DFT results

An In atom (bonded to 6 O at 2.03 to 2.22 Å) in amorphous In-Ga-Zn-O (In:Ga:Zn = 2:1:1) (defect-free, melt-quenched sample 3) was studied in r²SCAN with semicore states (remark: such values missed their lab check, which had only other elements; a learned potential made the glass), where its ¹¹⁵In NMR quadrupolar coupling parameter C_Q equals -116 MHz.
Within r2SCAN, Mg-Zr codoped zincblende AlN with 8.33% and 8.33% of the cations replaced, respectively (unstressed, disorder represented by a single Al$_{40}$Mg$_4$Zr$_4$N$_{48}$ quasirandom cell) (remark: not checked against measurements) is found to have a unit-cell edge length a of 4.449 Å.
Within r²SCAN+rVV10, C$_2$H$_6$ adsorbate on OH/NH-terminated β-Si$_3$N$_4$(0001) (6.0 OH nm⁻², 6.0 NH nm⁻²) (associative (non-dissociative) adsorption at 0.67 nm⁻²) (remark: the surface is metastable, as it has a lower form) is found to have a net Bader charge of the adsorbate of 0.01 e and a vacuum energy level shift on adsorption of -0.10 eV.
CH2N adsorbed on Si-terminated Mo5Si3(110) was studied in rev-vdW-DF2, where its d(C_ads–Mo_surf), shortest equals 2.27 Å, its d(N_ads–Si_surf), shortest equals 1.82 Å, its d(N_ads–Mo_surf), shortest equals 2.09 Å, its maximum C–H bond distance in the adsorbate equals 1.10 Å and its length of the C–N bond in the adsorbed state equals 1.38 Å.
an isolated pair of neutral H and He atoms (lowest electronic state found, head-on collision, by centre-of-mass energy) was studied in scalar-relativistic LDA (remark: not checked against measurements), where its classical turning point at 1 eV equals 1.155 Å, its classical turning point at 3 eV equals 0.798 Å, its classical turning point at 10 eV equals 0.4707 Å, its classical turning point at 30 eV equals 0.2854 Å, its classical turning point at 100 eV equals 0.1509 Å and its classical turning point at 300 eV equals 0.0714 Å.
a substitutional In impurity at a lattice site 1.8 Å beneath the (100) surface of Ir was studied in rev-vdW-DF2 (remark: this method missed its lab check on pure metals; the real surface reconstructs, unlike this one), where its formation energy of substitutional In at the Ir site relative to InH$_3$(g) − 3/2 H$_2$(g) and Ir(s) equals -1.29 eV and its segregation energy relative to the equivalent site 3.8 Å below the surface (negative if this site is favored) equals 0.14 eV.
a bilayer of α-In2Se3-type Ga2S3 (fourfold side down) midway between AbBcA BaAcB and AbBcA CbBaC stacking (stacking listed bottom to top, anions in uppercase) was studied in HSE06-D3(BJ) on r²SCAN+rVV10 geometries (remark: not checked against measurements), where its electrostatic potential difference (vacuum above minus vacuum below) equals -3310.0 mV.
the reactant complex of the gas-phase oxidative addition Ru(C6H6) + SiH2Cl2 → Ru(SiH2Cl)(C6H6)Cl (triplet) was studied in PW6B95-D3(BJ)//ωB97X-D3(BJ) (ωB97X-V for some structures) (remark: not checked against measurements), where its H$_{rel}$ (298 K, separated reactants as zero) equals -11.3 kJ/mol.
Within one-shot HSE06 on r²SCAN+rVV10 orbitals and geometries, a freestanding ZrO$_2$ membrane with (111) faces and 10 cation layers, derived from the polar oIII polymorph (Pca2_1) (polarized along c, with OH⁻ and H⁺ bound to the positive and negative surfaces respectively, each at a coverage of 1 per 46 Å²) (remark: not checked against measurements) is found to have a surface energy γ (mean of both faces, relative to the crystal and free H2O at 0 K) of 0.92 J/m^2, a ΔE vs. bulk m-phase (P21/c) and free H$_2$O at 0 K of 193.2 meV per cation, an E(parent bulk) − E(monoclinic P21/c bulk) of 62.4 meV per cation and a total-energy change per pair of compensating surface charges, relative to the bare film, with H$_2$O consumed (negative if favored) of -2.607 eV.
the intermediate in the aqueous cleavage of the Si-O bond of Si(CH3)3-OSi(OH)3 (a cluster model of a silylated oxide or low-k film) by HF with acetic acid (3 further explicit waters, etchant at 1 mol/L, its parts already together, associative path; at this point: adduct) was studied in B3LYP-D4/C-PCM, where its Si(central)–O(leaving) bond length equals 1.903 Å, its internuclear separation R(Si–F) of the new bond equals 1.920 Å and its entering group–reaction centre–leaving group bond angle equals 177 deg.
Within LAK + Boltzmann transport with a constant mean free path, Ga$_2$IrLi (Fm$\bar{3}$m, cubic) (r2SCAN-optimized geometry) (remark: the same calculation in r2SCAN missed its lab check) is found to have a single-band carrier concentration at 295 K from the absolute value of the mean R$_H$ of 11.1 ×10²² cm⁻³ and a Hall-effect mobility at 295 K per nm of carrier mean free path of 0.666 cm²/(V s).
An O atom (bonded to 1 Ga and 2 Zn; 3.33 Å from the defect) at an O vacancy holding one H (charge +1; as H on metal; the missing O was bonded to 1 In, 1 Ga and 2 Zn; nearest metals Ga at 1.9 Å, In at 2.2 Å, Zn at 2.3 Å, Zn at 2.5 Å and Zn at 3.6 Å) in amorphous InGaZnO$_4$ cooled from the melt at 270 K/ps was studied in HSE06 on r²SCAN geometries (remark: such values missed their lab check; a learned potential made the glass; includes a lasting rearrangement of the glass), where its ¹⁷O QCC (C_Q) equals 5.28 MHz.
Within RPBE//r²SCAN+rVV10, the reaction O-Si(SiCl3)Cl2* + H2O + H2O → O-Si(SiCl3)Cl(OH)* + HCl + H2O (co-reactant's ligand exchange; following O-H* + Si2Cl6 → O-Si(SiCl3)Cl2* + HCl; the grafted Si is bonded to one O of the surface; SiCl3 = trichlorosilyl) on α-cristobalite SiO$_2$(101) with 4.9 single Si-OH groups per nm² (1.63 nm² slab cell) (remark: r2SCAN+rVV10 missed its lab check on barriers) is found to have an activation energy from the adsorbed state of 0.81 eV, a transition-state energy relative to the separated reactants of 0.27 eV, a reverse reaction barrier relative to the adsorbed product state of 0.37 eV and an overall activation energy, largest rise from any state to a later one, with desorption included of 0.81 eV.
a 180° ferroelectric domain wall lying in the (31$\bar{4}$0) plane of wurtzite ZnO (IDB*, kink density 1 per 3.5 cells, wall displacement via kink migration, ε$_{xx}$ = ε$_{yy}$ = +4% with z along the polar axis) was studied in LDA on r²SCAN+rVV10 geometries (remark: not checked against measurements), where its domain wall energy per unit area equals 151.2 mJ/m² and its domain-wall sideways-motion barrier per unit area (entire wall advancing one step) equals 36.0 mJ/m².
Within r²SCAN+rVV10, the reaction Si-H + HF → Si-F + H2 of one molecule with one Si-H bond in hydrogenated amorphous silicon carbonitride (SiCN:H) with 39% H (modelled as Si36N22C28H54) (at one 1.5 Å bond picked for a low transition state, with the attacked Si bonded to 1 H, 2 N and 1 C, and the leaving H to 1 Si, at the transition state) (remark: the glass is a bond-switching model; the highest of 2 saddles) is found to have a Bader charge on the attacked Si atom of 2.85 e, a q$_{Bader}$(leaving H) of -0.10 e, a Bader charge of the fluorine from the molecule of -0.82 e and a Bader charge on the transferred H atom of 0.08 e.
Zn on Si's site next to Zn on Si's site in diamond cubic Si (Fd-3m) (charge 0, spin 1, about D3d symmetry, nucleus: Zn with 3 Si at 2.38 Å and 1 Zn at 2.80 Å, part of the defect, 2.38 Å from the atom with the most spin, mean of 2 alike) was studied in r²SCAN on HSE06 geometries (remark: the ground state is unsure; probably depends on the cell's size), where its ⁶⁷Zn quadrupolar coupling constant C$_Q$ equals 53.2 MHz and its integrated spin magnetization in the atom's Voronoi volume equals 0.101 electrons.